Simulation summary

Calculations on a surface Mg atom (bonded to 5 O; 1.1 Å below the adsorbate-free surface's top heavy atom) beside intact adsorbed SiH2Cl2 on hydroxylated MgO(111), with 13.1 bridging OH per nm² (coverage 1.09 per nm²) with r2SCAN ΔSCF on r2SCAN+rVV10 geometries (remark: its lab check passed, but had no case like this; at best metastable, as a reacted form is lower; a bond of the surface opens) yield a Mg 2p3/2 binding energy shift relative to the substrate peak of 0.37 eV, an initial-state contribution to the Mg 2p3/2 core-level shift relative to the substrate peak of 0.23 eV and a Mg 2p3/2 final-state shift vs. the substrate line of 0.14 eV.